Computed values

DFT-r2SCAN gives the (100) surface of Sc2Cr2CSi2 (C2/m) (8.5 Å film) a net magnetization of 0.66 μB per atom.
HSE06+D3(BJ) gives a sheet of MnFeS2 (P-4m2) (2 layers) a net magnetization of 1.75 μB per atom.
DFT-PBEsol predicts that the (0001) surface of Ca3Mg4 (P63/m) (10.9 Å film) has a calculated bandgap energy of 0.00 eV.
DFT-HSE06 predicts that the neutral cesium self-interstitial in Cs2AgAs (Cmcm, #63) (32-atom cell) has a calculated largest spacing between adjacent energy levels near the Fermi level of 1.494 eV and a calculated highest occupied to lowest unoccupied eigenvalue gap of 0.000 eV.